Calculated properties

| compound | symmetry | system | theory | result |
|---|---|---|---|---|
| pyrite-type CdSe2 | Pa-3 | neutral O interstitial, 24-atom cell | HSE06@PBE | calculated width of the largest electronic gap close to EF 1.415 eV; calculated energy of the lowest unoccupied state relative to the highest occupied state 1.415 eV |
| Al2Pt | - | thin film exposing the (110) face, approximately 8 Å thick | DFT (PBEsol) | cell parameter a 4.166 angstrom; b lattice parameter 5.892 angstrom; mean nearest-neighbour (NN) spacing 2.499 angstrom; distance between the outermost atomic planes 6.079 angstrom |
| tetragonal O6RuSnSr2 | I4/m, no. 87 | - | DFT (PBEsol) | average DOS within approximately ±0.4 eV of the Fermi level 0.361 states/eV per atom; spin polarisation in the vicinity of the Fermi level -81.72 %; highest spin magnetic moment among all atomic sites 1.050 μ_B |
| NbMn | - | (010) film, about 11 Å thick ({110} on the underlying cubic axes), with Fe for the outermost Mn | DFT (PBEsol) | work function Φ 4.3 eV |